Calculated properties

Task: estimate the HSE result for CoFe2 in #139.
Answer: density of states within about 0.2 eV of the Fermi level 0.249 states/eV per atom, spin polarisation near the Fermi level -15.61 % and largest spin moment on one atom 3.135 μB

Q: What does GGA-PBEsol give for a (100) film of SrAuP (about 8 Å thick (on the ordered crystal's own axes))?
A: The density of states within about 0.2 eV of the Fermi level is 0.367 states/eV per atom.

Q: What does rev-vdW-DF2 give for a (001) thin film of Ir2Ni (t_film ≈ 12 Å, surface ∥ parent {110}_cubic, outermost Ir → Pd)?
A: The density of states within about 0.2 eV of the Fermi level is 1.353 states/eV per atom.

Task: estimate the TASK result for TaAuAl in P4/nmm.
Answer: density of states within about 0.2 eV of the Fermi level 0.400 states/eV per atom